MnSnF<sub>4</sub> [No. 2] | r2SCAN+U and HSE06 | electronic permittivity: 2.93 | refractive index: 1.71 | birefringence: 0.072 | reflectance below the gap: 0.069 | electronic polarisability: 8.19 Å³ per formula unit | highest polar longitudinal frequency: 497 cm-1
Ba<sub>2</sub>VSi<sub>2</sub>O<sub>8</sub> [No. 100] | HSE06 | electronic permittivity: 3.03 | refractive index: 1.74 | birefringence: 0.014 | reflectance below the gap: 0.073 | electronic polarisability: 18.2 Å³ per formula unit
BeCdGe<sub>2</sub>As<sub>4</sub> [No. 82] | HSE06 | electronic permittivity: 11.8 | refractive index: 3.43 | birefringence: 0.067 | reflectance below the gap: 0.301 | electronic polarisability: 33.5 Å³ per formula unit
BaLa2PtO5 [P4/mbm] | r2SCAN | electronic permittivity: 5.27 | ionic permittivity: 24.3 | refractive index: 2.30 | birefringence: 0.075 | reflectance below the gap: 0.155 | electronic polarisability: 19.9 Å³ per formula unit
Cs<sub>3</sub>Ba<sub>4</sub>(CO<sub>3</sub>)<sub>3</sub>F<sub>5</sub> [No. 186] | HSE06 | electronic permittivity: 2.47 | refractive index: 1.57 | birefringence: 0.020 | reflectance below the gap: 0.049 | electronic polarisability: 34.4 Å³ per formula unit
γ-SeO2 [Pmc21] | HSE06 | electronic permittivity: 3.78 | refractive index: 1.94 | birefringence: 0.314 | reflectance below the gap: 0.103 | electronic polarisability: 4.79 Å³ per formula unit [observed: SeO2 (P42/mbc): refractive index = 1.76 (at 589 nm), size of the birefringence = 0.03 (at 589 nm)]
Y<sub>6</sub>MgSi<sub>2</sub>S<sub>14</sub> [No. 143] | r2SCAN | electronic permittivity: 6.39 | ionic permittivity: 9.39 | refractive index: 2.53 | birefringence: 0.014 | reflectance below the gap: 0.188 | electronic polarisability: 73.5 Å³ per formula unit
β-calcium tetraborate | HSE06 | electronic permittivity: 2.96 | refractive index: 1.72 | birefringence: 0.006 | reflectance below the gap: 0.070 | electronic polarisability: 9.13 Å³ per formula unit
Nb(AsF<sub>6</sub>)F<sub>4</sub> [No. 2] | r2SCAN and r2SCAN+rVV10 | electronic permittivity: 2.10 | ionic permittivity: 2.99 | refractive index: 1.45 | birefringence: 0.025 | reflectance below the gap: 0.033 | electronic polarisability: 10.6 Å³ per formula unit
Sn<sub>2</sub>TeSe<sub>6</sub> [No. 12] | HSE06 | electronic permittivity: 11.7 | refractive index: 3.42 | birefringence: 1.015 | reflectance below the gap: 0.299 | electronic polarisability: 45.2 Å³ per formula unit
Lu2NiMnO6 [P21/c] | r2SCAN+U and HSE06 | electronic permittivity: 5.30 | ionic permittivity: 11.1 | refractive index: 2.30 | birefringence: 0.060 | reflectance below the gap: 0.156 | electronic polarisability: 14.8 Å³ per formula unit
Sr<sub>2</sub>InWO<sub>6</sub> [No. 14] | HSE06 | electronic permittivity: 4.26 | refractive index: 2.06 | birefringence: 0.003 | reflectance below the gap: 0.120 | electronic polarisability: 16.6 Å³ per formula unit